{"formula": "the gas-phase reaction Si(CH3)3(N(CH3)2) + SiH(NH2)3 → SiH(CH3)3 + Si(NH2)3(N(CH3)2)", "case": "second reactant: a molecular model of a hydride on nitride; surface modeled: silicon nitride", "xc": "ωB97X-D3(BJ)", "S(products) − S(reactants) at 298 K and 1 bar [J/(mol K)]": -18.2, "zero-point energy difference (products minus reactants) [kJ mol⁻¹]": 2.0}
{"formula": "the reaction AlH(dmap)* → Al(dmap)* + H* on Cu(111)", "case": "dmap: 1-dimethylamino-2-propoxide", "xc": "rev-vdW-DF2", "remark": "this method missed its lab check", "activation energy from the adsorbed reactant [eV]": 0.07}